First-principles data

KO₃Br (R3m), (112̄0) surface, thickness t = 5.9 Å; DFT-LDA; IP 6.84 eV
A15 Nb₃Au, Mn_Nb, 1 in every 24 substituted; r2SCAN meta-GGA; density of electronic states g(E) within roughly 0.4 eV on either side of the Fermi level 1.029 states/eV per atom; spin polarisation in the vicinity of the Fermi level -0.24 %; cell spin magnetic moment 7.074 μ_B; largest local magnetic moment (spin contribution) 3.813 μ_B
KRbCd2F6 (Fm-3m); r2SCAN+D3(BJ) (remark: doubtful); harmonic mean of the directional hole effective masses 0.919 m₀
Ca₂MgAu₃Al₄ (C222); HSE06 hybrid DFT; density of electronic states g(E) within roughly 0.4 eV on either side of the Fermi level 0.422 states/eV per atom
Ti₂ZnN (Cmcm), (001) surface, thickness t = 8.3 Å; DFT-LDA; surface formation energy 2.32 J m-2
LaPdAgAl₂ (Cmme), Zn_Al (5-fold site), 1 in every 12 substituted; DFT (PBEsol); density of electronic states g(E) within roughly 0.4 eV on either side of the Fermi level 0.662 states/eV per atom
In₂Al₅GaTe₄S₄ (Cm); rVV10; atomic volume 27.9 A^3/atom
Sc₃N₂ (R3̄m), S_N, 1 in every 14 substituted; r2SCAN meta-GGA; a 3.249 Å; c 24.14 Å; average distance from the impurity site to the 6 nearest atoms 2.442 Å; volumetric strain based on volume per atom 2.569 %
Pt₄Pd₃ (Immm), (010) surface, thickness t = 5.9 Å; r2SCAN+SOC; computed energy gap 0.00 eV
PdPbF₆ (R3̄m), (112̄0) surface, thickness t = 11.0 Å; HSE06 hybrid DFT; surface formation energy 0.13 J m-2
UCoGa₅ (P4/mmm), Ni_Co, 1 in every 4 substituted; r2SCAN+rVV10 (remark: doubtful: it includes the strain energy of another functional's geometry); substitution energy E_sub -0.15 eV
Mg₂CoSn (P6₃/mmc), (0001) surface, thickness t = 8.6 Å; DFT (PBEsol); surface formation energy 0.92 J m-2
Sr₃HfGe₂O₉ (P3̄m1); HSE06 hybrid DFT; a 5.507 Å; c 6.778 Å
SnGeSe₂Te₂ (P1); HSE06 hybrid DFT; threshold energy for strong absorption (10 per micrometer) 1.883 eV; power reflection coefficient at 589 nm 40.50 %; refractive index at a wavelength of 589 nm 4.279; extinction coefficient at 589 nm 0.947; refractive index at a wavelength of 193 nm 1.646; extinction coefficient at 193 nm 2.220
KVCl₆ (F4̄3m), Va_K (q = 0), 32-atom supercell; r2SCAN-L (remark: doubtful); cell spin magnetic moment 1 μ_B
Nb₂TiMoC₄ (I4̄m2), Nb_Ti (q = 0), 32-atom supercell; r2SCAN meta-GGA; mean outward relaxation of the nearest neighbours around the defect 0.026 Å; maximum host-atom displacement 0.109 Å
Ca₂AuO₂Br (R3̄m); DFT (PBEsol); lowest zone-center optical phonon frequency (negative if imaginary) 70.51 cm⁻¹
Mg₂HgSe₂Te (Cmc2₁); r2SCAN meta-GGA (remark: doubtful); electron band mass 0.18 m₀
NbMo₄Pt₂Cu (P4̄m2), Mo_Nb (q = 0), 32-atom supercell; r2SCAN+SOC; density of electronic states g(E) within roughly 0.4 eV on either side of the Fermi level 0.708 states/eV per atom
Y₃PtIn₅ (P6̄2m), (101̄0) surface, thickness t = 12.8 Å; r2SCAN meta-GGA; mean nearest-neighbour distance 2.896 Å; film thickness (nucleus to nucleus) 11.33 Å; separation of the closest pair of atoms 2.798 Å
Na₃Ca₃InP₄ (P6₃mc), Sr_Na, 1 in every 12 substituted; r2SCAN meta-GGA; computed largest gap near EF 1.233 eV; computed E_LUMO − E_HOMO 0.000 eV
Sc₄InAl₂N₇ (Cm), v_Sc (q = 0) (site 2 of 4), 42-atom cell, μi = μi(pure element); vdW-DF (remark: doubtful: it includes the strain energy of another functional's geometry); defect formation energy 8.35 eV
TaIrCu2Ni2 (Imm2); MS-PBEl; atomic volume 12.1 A^3/atom
Ti₂FeCoSb₂ (I4̄2d), (110) surface, thickness t = 8.3 Å; GAM (remark: doubtful: it includes the strain energy of another functional's geometry); surface formation energy 1.41 J m-2